With LDA on r2SCAN+rVV10 geometries, we obtain for an unsupported 6-cation-layer (100) slab cleaved from ferroelectric o-ZrO<sub>2</sub> (Pca21) (polar axis c, 1×2 cell, bare, doped with 1 Sn for Zr per 51 Å² cell, dopants in the outermost cation layer) (remark: the same calculation in r2SCAN+rVV10 missed its lab check; the doped film is only metastable; the doped film is only metastable with the dopants in the middle) a segregation energy from the film's middle (negative if favorable) of -0.368 eV per Sn.